Calculated properties

Crystal  Space group  Case  Functional  Remark  Shear sound speed (polycrystalline) [km s⁻¹]  θ_D from the mean sound velocity [K]
BaSrCrTaO6  F-43m, no. 216  -  SevenNet-l3i5 (machine-learned potential)  not the ground state  3.571  500.6
Po3Se2S4  P1, no. 1  -  PET-MAD-S 1.6+D3(BJ) (machine-learned potential)  -  1.414  155.2
SrIrF6  R-3  -  GGA-PBEsol  -  1.289  157.3
Hg4RhNi  I4/mmm, no. 139  -  r²SCAN  -  1.773  215.8
Sc2Ni3Rh3B4  Cmmm, no. 65  -  HISS  -  4.205  619.8
MgZnLa4N4  Cmmm, no. 65  -  GGA-PBEsol  -  3.081  387.7
LaNdIn2O2  Imma  -  SevenNet-0 (machine-learned potential)  -  1.577  185.6
Ti3Ta6MoW2  Immm, no. 71  -  EAM (force field)  -  2.338  301.9
La2Br4ICl  Amm2, no. 38  -  r²SCAN  -  1.417  145.0
La3Fe6SiGe2  C2/m, no. 12  -  PET-OMat-S (machine-learned potential)  -  2.324  290.5
LiTiNO  Pmmn, no. 59  -  GGA-PBEsol  -  5.303  840.1
Hf3SnS8  P2, no. 3  -  GGA-PBEsol  -  2.541  303.4
Al5P4As  I-4m2, no. 119  -  r²SCAN  -  4.378  525.6
AgInSnTeSe3  P1, no. 1  -  MACE-MPA-0+D3(BJ) (machine-learned potential)  -  1.539  166.9
TlCdInI2Br4  C2, no. 5  -  MACE-MPA-0 (machine-learned potential)  -  1.060  104.2
Cs3RbPb4Br12  Pm, no. 6  -  MACE-MPA-0 (machine-learned potential)  -  1.069  103.7
Sr2Sc3InO8  Cm, no. 8  -  GGA-PBEsol  -  3.835  546.7
SrMg2AsP  P3m1, no. 156  1 + 1 superlattice  GGA-PBEsol  -  3.430  392.8
NbZn2  I4/mmm, no. 139  -  HSE  -  2.917  388.4
Mo2WMn6Pt3  C2/m, no. 12  -  MACE-MPA-0 (machine-learned potential)  -  2.553  351.9
Ti3Nb3W2Al4  I4/mmm, no. 139  -  MACE-MPA-0 (machine-learned potential)  -  2.816  369.3
Mg2ZrO4  C2/m, no. 12  -  DFT-LDA  -  3.976  572.0
SrCaS6  P-4, no. 81  -  PET-OMAD-S (machine-learned potential)  -  2.857  346.8
GaPS2Se2  C2, no. 5  -  DFT-LDA  -  2.147  250.5